Formula, Symmetry, Case, Functional, Calculated bandgap energy [eV]
Al2BP3, P3m1, -, DD-PBE0, 1.66
intermetallic Rh₄CuAl₅, P4/mmm, -, mBEEF, 0.00
Al2SSe2, Imm2, on the lattice of Ga2SSe2, DFT-HSE06, 3.32
intermetallic LaCo₄Al, Cmmm, -, DFT-HSE06, 0.00
intermetallic Ir₂RhAl₃, Cmmm, "(001) in-plane biaxial strain of +2%, no out-of-plane cell relaxation", SCAN+rVV10, 0.00
HgGaAlTeS2Se, P1, -, optB86b-vdW, 1.09
intermetallic TaW₄Mo, Cmm2, -, vdW-DF, 0.00
LaPtI (lanthanum platinum iodide), P-3m1, (0001) plane strained biaxially by +1.5%, r²SCAN+D3(BJ), 1.16